DFT results

Sr2Pt4AlGe3 in P-4m2, Si substituting for Ge (4-fold site), 1 in 12 by hybrid DFT (HSE06) -> N(E) within ~0.4 eV of EF 0.437 states/eV per atom
Pd6PtRh in P4/mmm, neutral Rh monovacancy, 32-atom simulation cell by DFT (r2SCAN) -> N(E) within ~0.4 eV of EF 1.631 states/eV per atom
Co2PtNi4 in Imm2 by DFT (PBEsol) -> lattice parameter a 2.539 angstrom, unit-cell parameter b 3.497 angstrom, cell parameter along the c axis 17.63 angstrom, D_calc 11.62 g/cm3, mean nearest-neighbour distance 2.428 angstrom, minimum interatomic distance 2.395 angstrom
Ni3In2Se2 in R-3m, Te substituting for Se, 1 in 8 by vdW-DF-C09 (remark: doubtful: it includes the strain energy of another functional's geometry) -> energy of substitution 0.78 eV
Pd2AgSn4 in R-3m, (10-11) surface, 7.5 Å film by hybrid DFT (HSE06) -> N(E) within ~0.2 eV of EF 0.304 states/eV per atom
Ni4SrO8 in R-3m, Al substituting for O (site 2 of 2), substitution level 1/16 by hybrid DFT (HSE06) -> calculated largest spacing between adjacent energy levels near the Fermi level 1.637 eV, calculated highest occupied to lowest unoccupied eigenvalue gap 1.637 eV, cell spin magnetic moment 9 Bohr magnetons, largest local magnetic moment (spin contribution) 1.738 Bohr magnetons
UIrSn in P-62m, (10-10) surface, 12.6 Å film by DFT (r2SCAN) -> N(E) within ~0.2 eV of EF 0.825 states/eV per atom, spin polarization near EF 28.18 %, largest local magnetic moment (spin contribution) 2.197 Bohr magnetons
In5Y4Sr in P4/mmm, (110) face, film thickness 8.0 Å by WC -> N(E) within ~0.2 eV of EF 0.946 states/eV per atom
InScS3, 2D form by DFT (r2SCAN) -> CBM depth below vacuum 4.50 eV
β-V2O5 in P21/m, Ag substituting for V (4-fold site), 1 in 8 by r2SCAN+D3(BJ) -> lattice parameter a 6.325 angstrom, unit-cell parameter b 3.465 angstrom, cell parameter along the c axis 7.904 angstrom, average bond length at the dopant site (4 nearest neighbors) 2.007 angstrom, relative change in volume per atom 10.27 %
Nb4BaLi3O12 in Im-3 by DFT (PBEsol) -> N(E) within ~0.4 eV of EF 0.138 states/eV per atom
ZrCaSiGeO7 in P1 by rigid-ion Morse (force field) -> Debye temperature from elastic constants 577.2 K
Cu2CaSiS4 in I-42m, neutral Ca monovacancy, 32-atom simulation cell by DFT (r2SCAN) -> calculated largest spacing between adjacent energy levels near the Fermi level 2.150 eV, calculated highest occupied to lowest unoccupied eigenvalue gap 0.000 eV
NiCuLaGe2 in P4/nmm by hybrid DFT (HSE06) -> N(E) within ~0.2 eV of EF 0.316 states/eV per atom
indium sulphide (In2S3) in P-1 by GW (G0W0 from PBEsol) -> calculated largest spacing between adjacent energy levels near the Fermi level 2.017 eV, calculated highest occupied to lowest unoccupied eigenvalue gap 2.017 eV [measured: In2S3 (β, I41/amd): band gap = 2.1 eV (indirect)]
Al2Ag2S3Te in C2, Cl substituting for S (site 1 of 2), substitution level 1/12 by hybrid DFT (HSE06) -> calculated largest spacing between adjacent energy levels near the Fermi level 2.170 eV, calculated highest occupied to lowest unoccupied eigenvalue gap 0.000 eV
L12 CuAu3, Be substituting for Au, substitution level 1/24 by HISS -> N(E) within ~0.4 eV of EF 0.240 states/eV per atom
Sc5Sb4Se in Immm by DFT (PBEsol) -> B0 75 GPa
Mg2ZnS2Se in Cmc21 by r2SCAN+D4 -> volume per atom 22.5 Å^3/atom
In4MgSr5 in P4/mmm, (110) face, film thickness 8.6 Å by HSE12s -> WF 3.19 eV
AuGa in Pnma, (100) surface, 12.1 Å film by DFT (r2SCAN) -> WF 4.58 eV
Pb3Au in I-42m, Si substituting for Pb (2-fold site), doped with 8.33% silicon by DFT (PBEsol) -> N(E) within ~0.4 eV of EF 0.456 states/eV per atom
BaIrIn2 in Cmcm, (001) surface, 12.1 Å film by WC -> WF 3.57 eV
Ir6Ta2B in Fm-3m, Hf substituting for Ta, substitution level 1/8 by DFT (PBEsol) -> N(E) within ~0.4 eV of EF 0.470 states/eV per atom
Ag2Te3 in Immm, (001) face, film thickness 5.0 Å by r2SCAN+SOC (remark: doubtful: it includes the strain energy of another functional's geometry) -> surface energy γ 0.25 J/m2
PdCu5Zn6 in Cmmm, neutral C interstitial, 36-atom cell by hybrid DFT (HSE06) -> N(E) within ~0.4 eV of EF 0.221 states/eV per atom
Hf5N4 in I4/m, (100) surface, 14.2 Å film by DFT (PBEsol) -> WF 2.85 eV
Zr5N2 in P-1, neutral N monovacancy, N-rich limit, 28-atom supercell by DFT (LDA) (remark: doubtful: it includes the strain energy of another functional's geometry) -> formation enthalpy 4.91 eV
Co2MoTi3 in P4/mmm by hybrid DFT (HSE06) (remark: doubtful: it includes the strain energy of another functional's geometry) -> enthalpy of formation -0.10 eV/atom
Zn2Cd2Se3Te in Pm by hybrid DFT (HSE06) -> calculated largest spacing between adjacent energy levels near the Fermi level 1.690 eV, calculated highest occupied to lowest unoccupied eigenvalue gap 1.690 eV
CuPd3Se6 in R3 by HSEsol -> N(E) within ~0.4 eV of EF 0.300 states/eV per atom
GaCoMo in F-43m, (110) face, film thickness 7.9 Å by WC -> calculated band-gap energy 0.00 eV